First-principles data

formula, symmetry, case, theory, E_surf [J m-2]
Sc8Ti9InB36, "R-3m, no. 166", (10-14) surface plane, r2SCAN, 2.91
In4GeSe4, Pa-3, (111) surface, r2SCAN+rVV10, 0.62
Hg8Zn3RuTe12, P1, (011) surface, r2SCAN+rVV10, 0.32
Ba4Cu, "Cmce, no. 64", (010) surface plane, r2SCAN+rVV10, 0.36